formula; symmetry; system; method; computed band gap [eV]
RbHgBiBr₃Cl₃; P1; -; r2SCAN+D4; 3.07
stannite-type Cu₂HgSiTe₄; -; +0.8% uniaxial strain along [100]; GW (G0W0 from r2SCAN); 0.48